Computed values

triclinic LaVN₃ [P1]
functional: r2SCAN
remark: signs depend on the cell's orientation
NLO coefficient d33: 73.8 pm/V
NLO coefficient d31: 66.0 pm/V
NLO coefficient d32: -57.0 pm/V
NLO coefficient d13: 39.8 pm/V
NLO coefficient d11: 22.9 pm/V
NLO coefficient d16: -15.1 pm/V

tetragonal zinc platinocyanide [P4₂/mcm]
functional: r2SCAN
remark: without LO-TO splitting
highest Γ-point phonon frequency: 2293 cm^-1

monoclinic Hg₂AsCl₂ [C2/m]
functional: r²SCAN+rVV10 and r²SCAN
Froehlich coupling parameter of the electron polaron: 1.66
polaron binding energy E_pol (electron): 26 meV
electron polaron effective mass: 0.40 m₀
hole Fröhlich coupling constant: 3.02
h⁺ polaron binding energy: 47 meV
hole-polaron mass m_pol: 2.0 m₀

orthorhombic Sc₄AsTe₃ [Cmmm]
functional: r2SCAN
Tc (μ* = 0.10): 0.11 K
Tc (μ* = 0.16): 0.00 K

monoclinic Cs₂Ag₂ThSe₄ [C2/m], temperature: 300 K
functional: r²SCAN+rVV10
median phonon group velocity (heat-carrying modes, minimum-κ direction): 1.0 km/s
median relaxation time of heat-carrying phonons along the lowest-κ direction: 16 ps

Heusler Co₂ZrAl
functional: r2SCAN
average self-force constant of Co: 135 N/m
average self-force constant of Zr: 234 N/m
average self-force constant of Al: 135 N/m

NbP [I41md], holes
functional: r²SCAN+SOC
remark: The undoped crystal's own electrons and holes change the coefficient by 10 μV/K or more up to 10²⁰ per cm³ at 300 K, up to 10²⁰ at 600 K and up to 10²¹ at 900 K, and the second set's often at heavier doping and lower temperature too. Those values, of which some even have their sign reversed, hang on the overlap, and on giving electrons and holes the same relaxation time. r2SCAN can close a real gap. HSE06 gives these bands no gap
thermoelectric power (TEP) at 900 K with doping of 1e+18 per cubic centimetre: -13 μV/K
thermoelectric power (TEP) at 900 K with doping of 1e+19 per cubic centimetre: -11 μV/K
thermoelectric power (TEP) at 900 K with doping of 1e+20 per cubic centimetre: 3 μV/K
thermoelectric power (TEP) at 900 K with doping of 1e+21 per cubic centimetre: 70 μV/K

orthorhombic LiNiAsO₄ [Pnma], temperature: 300 K
functional: r²SCAN+U
upper cut-off frequency enclosing 50% of the integrated spectral thermal conductivity κ(ω): 67 cm^-1
upper cut-off frequency enclosing 90% of the integrated spectral thermal conductivity κ(ω): 136 cm^-1

AgZn3InS5 [P1]
functional: r2SCAN
remark: signs depend on the cell's orientation
piezo coefficient d21: 0.0 pC/N
piezo coefficient d22: -0.1 pC/N
piezo coefficient d23: 0.0 pC/N
piezo coefficient d24: -0.3 pC/N
piezo coefficient d25: -0.3 pC/N
piezo coefficient d26: -6.5 pC/N

monoclinic tellurium(VI) oxide [C2/m]
functional: r²SCAN+rVV10
specific heat at constant volume at 298 K: 0.394 kJ/(kg K)

AgGa5Se8 [P-42m], at 300 K
functional: r²SCAN+rVV10
frequency below which phonons contribute 50% of κL in 100 nm grains: 54 cm^-1
frequency below which phonons contribute 90% of κL in 100 nm grains: 95 cm^-1

cubic silver monoiodide [F4̄3m]
functional: r²SCAN+SOC
undoped Seebeck coefficient at 900 K: -515 μV/K

BaSiSe3 [C2/m]
functional: r²SCAN+rVV10 and r²SCAN
strongest infrared line wavenumber: 405 cm^-1
intensity of the strongest IR band: 535 km/mol
total intensity of the IR-active modes: 1303 km/mol
frequency of the highest polar LO mode: 498 cm^-1

monoclinic CaCrO(PO₄) [C2/c], temperature: 600 K
functional: r²SCAN+U
phonon thermal conductivity along the a axis: 2.1 W m-1 K-1
b-axis lattice thermal conductivity: 2.3 W m-1 K-1
c-axis phonon thermal conductivity kph: 2.2 W m-1 K-1

trigonal ZnIrF₆ [P3̄1c]
functional: r²SCAN and HSE06
frequency of the highest polar LO mode: 650 cm^-1

HfZrO4 [P4/nbm], electrons
functional: r²SCAN+SOC
maximum PF/τ at room temperature: 3.8 ×10¹⁰ W/(m K² s)
maximum PF/τ at 600 K: 10 ×10¹⁰ W/(m K² s)
maximum PF/τ at 900 K: 17 ×10¹⁰ W/(m K² s)